{"compound": "amorphous SiO2 with 4.1 OH groups/nm²", "system": "C atom (in C3H7Cl2Si; bonded to 2 H, C and Si) of the adsorbed product of the step O-H* + Si(nPr)Cl3 → O-Si(nPr)Cl2* + HCl, surface concentration Γ = 0.69 nm⁻²", "method": "PBEsol ΔSCF on r²SCAN+rVV10 geometries", "remark": "not checked against measurements; one small patch, and a learned potential made the glass; the surface is metastable, as it has a lower form; the product may have lower forms", "core-level C 1s binding-energy shift (relative to C bonded to 2 H, C and Si in gaseous Si(nPr)Cl3) [eV]": -0.57}